{"compound": "solid Ga(thd)3", "system": "hypothetical C2/c molecular crystal with the packing of its Sc counterpart, primitive cell with Z = 4, disorder represented by an ordered model", "method": "rev-vdW-DF2", "mean bond length ⟨d(Ga–O)⟩ [angstrom]": 1.978, "closest approach of hydrogen atoms in different molecules [angstrom]": 2.06, "shortest intermolecular carbon–hydrogen contact distance [angstrom]": 2.74, "closest approach of carbon atoms in different molecules [angstrom]": 3.35, "shortest intermolecular gallium–carbon contact distance [angstrom]": 4.29}